Computed values

first transition state in the aqueous cleavage of the Si-C bond of SiF3-CH2SiH3 (a cluster model of SiC or SiCO) by HF2⁻, 3 further explicit waters, etchant at 1 mol/L, associative path; at this point: Si-F forms / B3LYP-D4/C-PCM / internuclear distance of the scissile Si–C bond to the leaving group: 1.826 Å / magnitude of the imaginary frequency ν‡: 45 cm-1 / incipient Si–F bond length: 2.428 Å / angle θ between the incipient bond and the bond to the leaving group (LG): 83 deg
the first transition state in the aqueous cleavage of the Si-C bond of SiF3-CH2SiH3 (a cluster model of SiC or SiCO) by water, 3 further explicit waters, in pure water, associative path; at this point: Si-O forms / B3LYP-D4/C-PCM / internuclear distance of the scissile Si–C bond to the leaving group: 1.834 Å / magnitude of the imaginary frequency ν‡: 142 cm-1 / incipient Si–O bond length: 2.272 Å / angle θ between the incipient bond and the bond to the leaving group (LG): 85 deg
TS of the silylation Ni(CH2CHCH2)2(g) + Si2H6(g) → Ni(CH2CHCH2)(SiH3)(g) + SiH3CH2CHCH2(g), on the singlet potential energy surface / ωB97X-D3(BJ) / d(Si–C) of the forming bond: 2.11 Å / Mayer bond order of the forming Si-C bond: 0.71
gaseous Si(iPr)F3, name: trifluoro(isopropyl)silane / ωB97X-D3(BJ) / center-to-ligand Si-C separation: 1.840 Å / center-to-ligand Si-F separation: 1.587 Å / C-Si-F bond angle (min.): 111 deg / widest C–Si–F angle: 112 deg / F–Si–F angle: 107 deg